1. strontium–palladium neutral-atom pair in isolation, different orbitals for different spins, lowest state found: scalar-relativistic MP2 (remark: unlike r2SCAN's) Nα − Nβ at R = 0.45 Å 2, Nα − Nβ at R = 0.6 Å 0.00
2. Cl on an outer site of N in free-standing monolayer MoSi2N4: dielectric-dependent range-separated hybrid r2SCAN (remark: an unsure charge correction; such values missed their lab check) (2−/−) CTL above the VBM 2.97 eV, (2−/−) CTL below the CBM -0.12 eV, position of the -1/-2 defect transition level relative to E_vac -3.06 eV
3. bare (0001)-oriented ruthenium surface, N atom (bonded to O, and to 3 Ru of the surface) of intact adsorbed NO, surface coverage 0.99 nm⁻²: r2SCAN ΔSCF on r2SCAN+rVV10 geometries (remark: not checked against measurements) nitrogen 1s core-electron binding energy shift (ΔCEBE) from N bonded to 3 H in gaseous NH3, after addition of the work function of the surface without adsorbate -0.69 eV, initial-state component of the N 1s XPS chemical shift with respect to N coordinated by 3 H in gaseous NH3, after addition of the adsorbate-free substrate's work function 4.81 eV, relaxation contribution to the N 1s chemical shift relative to N bonded to 3 H in the free NH3 molecule, after addition of the adsorbate-free substrate's work function -5.50 eV
4. Pca2₁ ZrO2 with 3.12% Sr on cation sites, compensated by vacancies on 1.56% of O sites, ε_biax = +2%, (111) film, one Zr31SrO63 SQS, monodomain, axes: 1 long, 3 along P (P = 0 in fluorite): r²SCAN (remark: not checked against measurements) C44 73 GPa, C55 53 GPa, C66 87 GPa
5. gaseous MoH2F2, name: difluorodihydridomolybdenum: ωB97M-V//ωB97X-D3(BJ) (remark: a ground state's spin is unsure) Mo 4d AO contribution to the ionized MO (vertical ionization) 79 %, F 2p AO contribution to the ionized MO (vertical ionization) 18 %, root-mean-square radius of the orbital emptied on vertical ionisation 1.2 Å
6. an adlayer of atomic H on Si-terminated Mo5Si3(110), 1.01 nm² cell: RPBE//rev-vdW-DF2 (remark: not checked against measurements) mean formation energy per adsorbate at 13.9 per nm², against H2(g) -0.07 eV, mean formation energy per adsorbate at 15.9 per nm², against H2(g) -0.03 eV, mean formation energy per adsorbate at 19.9 per nm², against H2(g) 0.04 eV, mean formation energy per adsorbate at 23.9 per nm², against H2(g) 0.13 eV
7. amorphous InGaZnO4 quenched at 3 K/ps, O atom (bonded to 1 In, 1 Ga and 1 Zn; 2.95 Å from the defect) at interstitial H (charge -1; as H on metal; nearest metals Zn at 1.6 Å, Zn at 1.8 Å, Ga at 3.0 Å, Zn at 3.4 Å and Zn at 3.4 Å): LAK on r2SCAN geometries (remark: such values missed their lab check; a learned potential made the glass; usually not the lowest form at this charge; includes a lasting rearrangement of the glass) ¹⁷O C_Q 5.18 MHz
8. W (110), bare, reaction [C2H3O2]* + Hf(NMe2)4 → NMe2* + [C2H3O2]Hf(NMe2)3* (Hf(NMe2)4 = tetrakis(dimethylamido)hafnium) at a full inhibitor layer of acetic acid (bound by AcOH → C2H3O2* + ½ H2; 7.4 per nm²), 1.48 nm² supercell: rev-vdW-DF2//r2SCAN+rVV10 (remark: not checked against measurements; from a constrained structure, not a true saddle) transition-state energy relative to the separated reactants 7.38 eV, Ea from the adsorbed state 7.89 eV
9. N on O's site in amorphous In-Ga-Zn oxide (In:Ga:Zn = 4:1:1), at an O site originally bonded to Ga at 2.00 Å, Zn at 2.07 Å, In at 2.27 Å, In at 2.30 Å: r²SCAN (remark: a learned potential made the glass; not checked against measurements, and a related check on crystals missed; one site in one model) O vacancy filling energy relative to ½N2 (q = +2 empty, q = -1 filled, EF at the CBM, negative if exothermic) 2.82 eV
10. In- and Ta-codoped o-ZrO2 (Pca2₁), In at 12.5% and Ta at 12.5% of the cation sublattice, stress-free, one Zr24In4Ta4O64 SQS, monodomain, 1 = long axis, 3 = polarization direction with fluorite as the nonpolar reference: LDA (remark: not checked against measurements) d33 -3.5 pm/V, d31 -3.2 pm/V, d32 -1.9 pm/V, d15 -2.9 pm/V, d24 8.6 pm/V, effective d33,f of a film clamped by its substrate, along c -5.23 pm/V
11. process *cyclo-C5H5 → *CHCHCHCHCH on the Ir(111) facet: r2SCAN+rVV10//rev-vdW-DF2 (remark: not checked against measurements) reaction energy for separately adsorbed reactants and products 0.09 eV
12. a-In–Ga–Zn–O with cation ratio In:Ga:Zn = 2:3:1, O atom (bonded to 3 In and 1 Ga at 1.90 to 2.62 Å), no defects, quench #2: r2SCAN with semicore states (remark: such values missed their lab check; a learned potential made the glass) ¹⁷O C_Q 4.21 MHz
13. the aqueous cleavage of the Si-N bond of Si(OH)2-NH in the ring Si(OH)2NH(SiH2NH) (a cluster model of silicon nitride) by HF, 3 further explicit waters, etchant at 1 mol/L, direct path with no adduct: ωB97M-V/SMD//B3LYP-D4 (remark: this method missed its lab check; ωB97M-V's Si-N barriers are far below those from measured etch rates) ΔG‡ at 25 °C (maximum rise in G from the reactants or any prior on- or off-path minimum) 52.4 kJ mol⁻¹, per-bond log10 TST rate (rate in s⁻¹) for 1 M etchant at T = 25 °C 3.6, per-bond log_10(k_TST/L mol⁻¹ s⁻¹) at 25 °C in the dilute limit 9.2
14. an antiparallel bilayer of GaS on H-MoTe2 sliding from AbA BaaB to AbA CbbC stacking, sites lettered from the bottom, anions in capitals, strained to a common lattice: optB86b-vdW (remark: not checked against measurements) unit-cell parameter 3.555 Å, change in the potential step ΔV = V(vacuum above) − V(vacuum below) 5.6 mV, 2D ferroelectric polarization (half the magnitude of the out-of-plane dipole change per area on switching) 0.025 pC/m
15. iridium monosilicide(100) slab (Pnma), outer planes as cut: Si/Ir2/Si/Si at depths of 0.0/1.0/2.0/2.8 Å, axes: 5.6 × 3.3 × 6.3 Å: rev-vdW-DF2 (remark: not checked against measurements) surface energy γ 2.7 J/m2
16. the reaction Co(iPr-dad)2* → Co(CH3CH(CH3)NCHCNCH(CH3)CH3)(iPr-dad)* + H* on Co/Si-terminated CoSi(100), iPr-dad: 1,4-diisopropyl-1,4-diazabutadiene: optB88-vdW//rev-vdW-DF2 (remark: the same calculation in rev-vdW-DF2 missed its lab check; an adsorbed state has a lower form, perhaps behind a barrier) reaction barrier measured from the adsorbed reactant 0.85 eV
17. adsorbed Ta cluster of size n = 5 on Mo(110), lowest-energy geometry found, no chemical reaction with the support: GGA-PBEsol (remark: the same calculation in r2SCAN+rVV10 missed its lab check) energy per atom to break the cluster up completely into isolated adatoms on the surface 0.67 eV, energy required to detach a single atom from the cluster onto the bare surface as an isolated adatom 0.62 eV, energy per metal atom referenced to the bulk phase of the metal 0.55 eV, cluster binding energy per atom with respect to atoms in vacuum (> 0 if bound) 8.38 eV, E_3 + E_2 − EN (adsorbed clusters, N the total number of atoms) 1.16 eV
18. free-standing wz-ZnO(10-10) (bulk space group P6_3mc, thickness of 6 cation layers), double-sided adsorption, 2 HCl per side per (2×1) cell of 34 Å²: one-shot HSE06 on r2SCAN+rVV10 orbitals and geometries (remark: not checked against measurements; sensitive to the arrangement of H) ΔIP vs. bare film (bulk VBM reference, mean of both surfaces) 1.36 eV
19. HN(CH3)2_ads → N(CH3)2_ads + H_ads on aluminum-terminated RuAl(100): rev-vdW-DF2 (remark: this method missed its lab check) reaction barrier measured from the adsorbed reactant 0.97 eV, transition-state energy relative to the gas-phase reactant -0.17 eV
20. aqueous conversion of [In(C4H5NO4)(H2O)4]⁺ (capped trigonal prismatic, singlet, ligand bound by 1 amine N and 2 carboxyl O) to [In(C4H5NO4)(H2O)3]⁺ (octahedral, singlet, ligand bound by 1 amine N and 2 carboxyl O), balanced by liquid water; ligand, in any protonation state: iminodiacetate: ωB97M-V/SMD//B3LYP-D4 with no outer waters (remark: not checked against measurements) standard Gibbs energy change (ΔG°, 25 °C) -3.0 kJ mol⁻¹
21. an O vacancy in a stack of amorphous Ta2O5 between TiN(001) electrodes, 5.1 Å from the electrode's outer plane at interface 1, in the amorphous Ta2O5, at a site bonded to 3 Ta, 8.6×10¹³ per cm²: r²SCAN (remark: one site in one model; the oxide holds a little charge at the Fermi level) defect charge state with EF aligned to the electrode Fermi level 2 e
22. adsorbed titanium cluster of 4 atoms on single-layer WS2, lowest-energy geometry found, no chemical reaction with the support: HSE06+D3(BJ)//r2SCAN+rVV10 (remark: the same calculation in r2SCAN+rVV10 missed its lab check) energy per atom to break the cluster up completely into isolated adatoms on the surface 1.12 eV, cluster binding energy per atom with respect to atoms in vacuum (> 0 if bound) 2.95 eV
23. aqueous cleavage of the Si-N bond of SiCl(OH)2-NHSiH3 (a cluster model of nitride with leftover Cl) by H3PO4, associative pathway, 3 additional explicit waters, etchant concentration 1 mol/L: PBE0-D3(BJ)/SMD//B3LYP-D4 (remark: this method missed its lab check) Gibbs free energy change from the separated reactants to the product complex at 25 °C -36.7 kJ mol⁻¹
24. Ruddlesden-Popper Ca2HfO4, stress-free, space group Pbca, the ideal Ruddlesden-Popper cell's axes a ≤ b: PBEsol on r2SCAN+rVV10 geometries (remark: this method missed its lab check) clamped-ion permittivity ε∞,a 4.06, electronic dielectric constant ε∞ along b 4.06, ε∞ (E ∥ c) 4.00